DFT results

| compound | space group | system | functional | remark | out-of-plane strain ε_⊥ for the (0001) orientation [%] |
|---|---|---|---|---|---|
| wurtzite CdSe | - | +1.2% biaxial strain in the (0001) plane | PBE | - | -1.002 |
| TaNbCN | P3m1 | +2.4% biaxial strain in the (0001) plane | PBE | - | -3.065 |
| L11 NiCu | R-3m | +2% biaxial strain in the (0001) plane | PBEsol | - | -1.288 |
| MgCd5S3Se3 | P3m1 | -0.5% biaxial strain in the (0001) plane | PBE | - | 0.425 |
| WC-type CrC | - | -1% biaxial strain in the (0001) plane | PBEsol | - | 0.486 |
| Hf3Mo2WC3N3 | P31m | +1% biaxial strain in the (0001) plane | PBEsol | - | -0.297 |
| WMoSe4 | P-6m2 | -1% biaxial strain in the (0001) plane | r2SCAN+D3(BJ) | - | 0.405 |
| otavite (CdCO3) | R-3c | +1.5% biaxial strain in the (0001) plane | PBEsol | - | -2.281 |
| Ga3AlN4 | P3m1 | +0.5% biaxial strain in the (0001) plane | LDA | - | -0.245 |
| CuSbPCl | P3m1 | -2.25% biaxial strain in the (0001) plane | PBE+D3(BJ) | doubtful | 2.347 |
| WMoS4 | R3m | -1.2% biaxial strain in the (0001) plane | PBE+D3(BJ) | - | 0.618 |
| Ge4Si3 | R3m | -2.4% biaxial strain in the (0001) plane | PBEsol | - | 1.024 |